Simulation summary

O₄WY (C2/c), neutral Vac_W, pure-element reservoirs, 24-atom supercell by HSE06 hybrid DFT (remark: doubtful: it includes the strain energy of another functional's geometry) -> formation enthalpy 5.4 eV
NbTiV₄ (F4̄3m), neutral vanadium antisite on the Ti site, pure-element reservoirs, 24-atom supercell by HSE06 hybrid DFT (remark: doubtful: it includes the strain energy of another functional's geometry) -> formation enthalpy 0.1 eV
Ga₂MgPt₂Zn₂ (R3̄m), neutral Vac_Ga, pure-element reservoirs, 28-atom supercell by GGA-PBEsol -> formation enthalpy 1.4 eV
AsPd₂SnSr (P4/nmm), neutral Vac_Sn, pure-element reservoirs, 30-atom supercell by HSE06 hybrid DFT (remark: doubtful: it includes the strain energy of another functional's geometry) -> formation enthalpy 1.9 eV
Al₂GaN₇Sc₄ (Cm), neutral Vac_N (site 3 of 7), pure-element reservoirs, 28-atom supercell by MACE-MPA-0+D3(BJ) (machine-learned potential) -> formation enthalpy 2.4 eV
S₃Te₄Zn₇ (Imm2), neutral Vac_S (site 1 of 2), pure-element reservoirs, 28-atom supercell by r²SCAN+D4 -> formation enthalpy 4.0 eV
ordered MoSe₁.₅Te₀.₅ (P3m1), neutral Mo_Se (site 2 of 3), pure-element reservoirs, 24-atom supercell by r²SCAN+rVV10 -> formation enthalpy 5.1 eV
Ge₂Sc₃ (R3̄), neutral Scᵢ, in the scandium-rich limit, using a cell of 30 atoms by r²SCAN+rVV10 -> formation enthalpy 0.6 eV